Calculations on PbCs2F2I4 in I4/mmm, no. 139 with PBEsol (remark: doubtful: the gap is so narrow that the bands may be inverted) yield a mean electron effective mass of 0.34 m_e.